Calculated properties

- bare alpha-Al2O3 (1-102), C atom (bonded to 3 H and O) of intact adsorbed MeOH, coverage 0.82 per nm²: r²SCAN ΔSCF on r²SCAN+rVV10 geometries C 1s binding energy (referenced to the vacuum level of the adsorbate-free surface, calibrated to one measured line) 292.08 eV
- Si(100)-(2×1) with every dimer capped by one NH2 and one H, the NH2 groups aligned on one side of the row, F atom (bonded to Si; 0.1 Å above the adsorbate-free surface's top heavy atom; one of 3 alike) of intact adsorbed SiF4, coverage 0.85 per nm²: r²SCAN+rVV10 length of the F–Si bond 1.61 Å
- hydroxylated wurtzite ZnO(0001), with 5.6 bridging OH per nm², reaction O-H* + InMe2(dmp) → O-InMe(dmp)* + CH4 (first ligand exchange; dmp = 3-dimethylaminopropyl), 1.08 nm² cell: ωB97M-V//r²SCAN+rVV10 (remark: not checked against measurements; the polar slab has an unscreened field) E_ads before reaction (negative = bound) -0.99 eV, reaction energy ΔE, separated reactants → separated products -1.61 eV, best-site reaction energy including product desorption, from separated reactants to separated products (best of the sites found) -1.77 eV, E(adsorbed products) − E(separated reactants), before desorption -1.90 eV, energy required to desorb the gaseous product 0.28 eV
- 3C-SiC, nitrogen atom occupying a carbon lattice site paired with a vacancy on the silicon sublattice, 3C polytype, charge -1, C3v symmetry: HSE06 at r²SCAN's lattice mean separation of the defect's nitrogen atom from 3 neighbouring silicon atoms 1.769 Å
- Ge diffusion along the Σ7 (21-30)[0001] symmetric tilt grain boundary in hcp Ru: r²SCAN (remark: this method missed its lab check) segregation energy relative to the most stable site in bulk Ru (negative = favourable) -1.22 eV
- amorphous In-Ga oxide (In:Ga = 1:2), O atom (neighbours Ga at 1.84 Å (which has 4 O), Ga at 2.17 Å (5 O), In at 2.19 Å (7 O), In at 2.34 Å (5 O)), defect-free, quenched sample 4, rearranged to a lower form, 1 eV broadening, energy scale calibrated to ZnO's measured peak: LAK with a full core hole on r²SCAN geometries (remark: not checked against measurements; a learned potential made the glass) cross section at the 1st of 2 maxima in the O K-edge NEXAFS spectrum 1.11 Mb, O K-edge absorption cross section at the 2nd of 2 peaks 0.76 Mb
- gas-phase protolysis Cu(dmap)2 + (CH3)2NNH2 → Cu(CH3N(CH3)NH)(dmap) + Hdmap, Hdmap: 1-dimethylamino-2-propanol, dmap: 1-dimethylamino-2-propoxide: r²SCAN-D4//ωB97X-D3(BJ) (remark: the same calculation in ωB97M-V missed its lab check on transition metals' reaction enthalpies) Δ_rH(298 K) 77.9 kJ mol⁻¹
- amorphous InGaZnO4 with a low mass density of 5.24 g cm⁻³, O atom (neighbours Zn at 1.83 Å (which has 3 O), Zn at 1.86 Å (4 O), Zn at 1.91 Å (4 O); 2.89 Å from the defect) at an O vacancy (charge +2; the missing O was bonded to 1 In, 1 Ga and 1 Zn; nearest metals Zn at 2.2 Å, Ga at 3.0 Å, Zn at 3.4 Å, In at 3.4 Å and Zn at 3.4 Å): r²SCAN with half a core hole (remark: such values missed their lab check; a learned potential made the glass; the structure isn't a minimum in HSE06; includes a lasting rearrangement of the glass) E_onset(with defect) − E_onset(without defect) for the same atom's O K-edge absorption -1.15 eV, O K-edge XAS centroid shift vs. the same atom in the defect-free structure -0.16 eV
- O vacancy with added NH near the interface of amorphous SiO2 on β-Ga2O3(-201), 1.0 Å into the β-Ga2O3 from interface 1: HSE (remark: one site in one model; the passivant doesn't stay bonded at the defect) net spin magnetic moment in charge state +1 1 μB, largest Hirshfeld-projected spin on any one atom, an N atom, charge state +1 0.73 μB
- In-Ga-Zn oxide (amorphous, 1:1:2 metal atomic ratio), O atom (neighbours Ga at 1.91 Å (which has 3 O), Zn at 2.11 Å (4 O), In at 2.12 Å (5 O), In at 2.31 Å (6 O); 2.36 Å from the defect) at an O vacancy (charge 0; the missing O was bonded to 1 In, 1 Ga and 1 Zn; nearest metals Ga at 1.4 Å, In at 1.8 Å, Zn at 2.4 Å, Zn at 3.2 Å and Zn at 3.3 Å), 1 eV broadening, energy scale calibrated to ZnO's measured peak: r²SCAN with a full core hole (remark: such values missed their lab check; a learned potential made the glass) oxygen K-edge XAS onset (0.25 Mb cross-section threshold) 531.35 eV, normalized first moment of the O K-edge XAS spectrum over 528–548 eV 538.64 eV, energy of the 1st of 3 peaks in the oxygen K-edge X-ray absorption spectrum 532.6 eV, hν at the 2nd of 3 O K-edge absorption maxima 536.9 eV, energy of the 3rd of 3 absorption maxima at the oxygen K edge 538.8 eV
- reaction Al(CH3CH(CH2)CH3)2* → Al(CH3CH(CH2)CH3)* + CH3CH(CH2)CH3* on Al/Cu-terminated η2-CuAl(001) (axes b < c < a): rev-vdW-DF2 (remark: this method missed its lab check) activation energy from the adsorbed reactant 0.27 eV
- diamond-cubic Ge (space group Fd-3m), S on Ge's site next to Si on Ge's site, at the measured lattice, charge +1, spin 1/2, about Cs symmetry: r²SCAN on HSE06 geometries sum of Ge atomic spin populations 0.88 electrons, sum of S atomic spin populations 0.11 electrons, sum of Si atomic spin populations 0.01 electrons
- interstitial H near the interface of HfO2/SiO2 on Si(110), 6.5 Å into the Si from interface 1, the upper (110) face of Si against SiO2, bonded to 2 Si at charge +1, bonded to 1 Si at charge -1: r²SCAN (remark: one site in one model; the same calculation in HSE06 missed its lab check) disproportionation energy U_eff for 2 D^q → D^(q+1) + D^(q−1), q = 0 -0.25 eV
- hexagonal La2O3 (space group P-3m1), iron atom occupying a lanthanum lattice site, net spin 4 μB at charge -1 and 3 μB at charge -2: HSE (remark: it has rearranged away from the named sites) ΔQ (-1/-2) 8.20 amu^½ Å, maximum ionic displacement between the -1 and -2 charge states 0.93 Å
- reaction Hf(NH3)CpCl3* → Hf(HCl)(NH2)CpCl2* on Hf/N-terminated HfN(100): rev-vdW-DF2 (remark: this method missed its lab check; an adsorbate's ring lies on the surface, and has nearly left its metal; the barrier may be far too high, as the path may not begin at the reactant's lowest pose; a reactant or product has no intact minimum; further bonds break past the saddle) activation energy from the adsorbed reactant 2.05 eV
- TaN (space group P-62m), iridium atom occupying a nitrogen lattice site: PBEsol on r²SCAN geometries (remark: not checked against measurements; may not be converged with the cell's size) heat of solution of iridium (references: bulk Ir, N2) 8.24 eV